Calculated properties

rev-vdW-DF2 run on ring cleavage of surface-bound cyclo[C(CH3)(O)CHCCCH] to give the open-chain species CH3C(O)CHCCCH* on Rh(100) finished: breaking C–C bond length in the transition state = 2.26 Å, magnitude of the TS imaginary frequency with the slab atoms held fixed = 421 cm⁻¹, Bader charge on the adsorbate in the transition state (net) = -0.71 e, ZPE difference between transition state and initial state = -0.10 eV
r²SCAN+rVV10 run on free-standing (001) slab of monoclinic (P21/c) ZrO2 with 6 cation layers, 2×1 lateral cell (54 Å²), no adsorbates, 1 substitutional Si at Zr sites, dopants in the subsurface cation layer (remark: this method missed its lab check; the doped film is only metastable with the dopants in the middle) finished: dopant segregation energy referenced to the film's central layers (negative when segregation is favoured) = -0.403 eV per Si
r²SCAN-D4//ωB97X-D3(BJ) run on gaseous VCl3(OtBu), name: (tert-butoxo)trichlorovanadium (remark: not checked against measurements) finished: vertical ionization potential = 8.01 eV, ionization energy (adiabatic) = 7.72 eV, VEA = 2.15 eV, electron affinity (adiabatic) = 2.80 eV, VDE of the anion = 3.20 eV
harmonic transition-state theory on rev-vdW-DF2 run on reaction Al(EtCp)I2* → Al(EtCp)I* + I* on Al/Co-terminated CoAl(110) (remark: this method missed its lab check on barriers; an adsorbate's ring lies on the surface, and has nearly left its metal; the barrier may be far too high, as the path may not begin at the reactant's lowest pose) finished: base-10 logarithm of the per-site reverse rate constant in s⁻¹ at 300 °C and unit coverages = 6.3
DFT (PBEsol) run on hexagonal cobalt metal [P63/mmc], (0001)[1-100] shear superimposed on a constant hydrostatic tensile stress of 2 GPa, other stress components relaxed, stress and strain relative to the hydrostatic state finished: enthalpy per atom relative to the unsheared state at a shear strain of 14% = 47.8 meV atom⁻¹
LAK on r²SCAN geometries run on GaN (P63mc) with Ca on 2.78% of the Ga sites (1.2×10²¹ cm⁻³), periodic array of neutral dopants, at the undoped r2SCAN lattice, no spin-orbit coupling (remark: not checked against measurements; its carriers are neither clearly free nor bound; the valence band edge is ill-defined) finished: calculated average minority-spin in-gap impurity band energy relative to the VBM = 0.18 eV, calculated bottom of the in-gap minority-spin impurity band, measured from the valence band maximum = 0.14 eV, calculated top of the spin-down (minority) in-gap impurity band, referenced to the valence band top = 0.20 eV, electron filling of the in-gap impurity band (minority spin) = 10 %, Ca character of the minority-spin in-gap impurity band = 7 %, weight of the minority-spin in-gap impurity band on the neighbors of Ca = 46 %
HSE06 on r²SCAN geometries run on amorphous multicomponent oxide with In, Ga and Zn cations in a mole ratio of 3:1:1, O atom (bonded to 3 In and 1 Ga; 3.80 Å from the defect) at interstitial H (charge -1; as H on metal; nearest metals Zn at 1.6 Å, In at 2.0 Å, In at 2.7 Å, Ga at 3.1 Å and In at 3.4 Å) (remark: such values missed their lab check; a learned potential made the glass; usually not the lowest form at this charge) finished: nuclear quadrupole coupling constant C_Q of ¹⁷O = 2.30 MHz
HSE06-D3(BJ)//r²SCAN+rVV10 run on amorphous SiO2 surface bearing 4.1 OH per square nanometre, etch step (*O)3SiF + HF(g) + NH3(g) → (*O)2SiF2 + *OH + NH3(g) (HF breaking the Si-O back bond, with NH3 as the proton's relay), starting geometry around one Si atom: Si-F bond of 1.59 Å, Si-O bonds of 1.60, 1.63 and 1.63 Å, in a cell of 1.45 nm² (remark: not checked against measurements; a proton is already shared or passed in the adsorbed state; one patch of a glass that a learned potential made; one site of one small amorphous model; the reference surface relaxed to a lower form; the surface is metastable, as it has a lower form) finished: E_coads of both molecules before reaction (negative if bound) = -1.63 eV